Formula; Method; Remark; ΔEr (each adsorbed species calculated separately) [eV]
hydrogen transfer from adsorbed Ta(NH3)F5 to the N-terminated ε-TaN(10-11) surface to form adsorbed Ta(NH2)F5; optB88-vdW//rev-vdW-DF2; "this method puts whole depositions too far uphill; a bond is so stretched that an adsorbate may be little more than its pieces"; -0.51